Calculated properties

Within DFT-r2SCAN, Li2FeS2 in C2/m is found to have a maximum atomic magnetic moment μ_max of 3.46 μ_B and a magnetisation μ0M of 0.00 T.